Simulation summary

compound, symmetry, method, DMC correction to E_coh [eV per atom]
MgB2O4, Pbcn, "diffusion Monte Carlo on cohesion (with LDA's fixed nodes, against r2SCAN)", -0.04
Al4SiC4, "Pnma, #62", "diffusion Monte Carlo on cohesion (with LDA's fixed nodes, against r2SCAN)", -0.01
cesium phosphide (Cs2P3), "Fmmm, #69", "diffusion Monte Carlo on cohesion (with LDA's fixed nodes, against r2SCAN)", -0.03
calcium zinc nitride (CaZn2N2), "P-3m1, #164", "diffusion Monte Carlo on cohesion (with LDA's fixed nodes, against r2SCAN)", -0.14
Mg4Te3Se, P-4m2, "diffusion Monte Carlo on cohesion (with LDA's fixed nodes, against r2SCAN+rVV10)", -0.11
CaAlSiH, "P3m1, #156", "diffusion Monte Carlo on cohesion (with LDA's fixed nodes, against r2SCAN)", -0.11
NaLi2BP2O8, "P-1, #2", "diffusion Monte Carlo on cohesion (with LDA's fixed nodes, against r2SCAN+rVV10)", -0.12
NaBa2IO6, "Fm-3m, #225", "diffusion Monte Carlo on cohesion (with LDA's fixed nodes, against r2SCAN)", -0.14
matlockite-type BaClF, -, "diffusion Monte Carlo on cohesion (with LDA's fixed nodes, against r2SCAN)", -0.03
As2O3, "P2_1, #4", "diffusion Monte Carlo on cohesion (with LDA's fixed nodes, against r2SCAN+rVV10)", -0.09
Ca2H3I, "P-3m1, #164", "diffusion Monte Carlo on cohesion (with LDA's fixed nodes, against r2SCAN+rVV10)", -0.15
chalcopyrite MgSiP2, -, "diffusion Monte Carlo on cohesion (with LDA's fixed nodes, against r2SCAN)", -0.06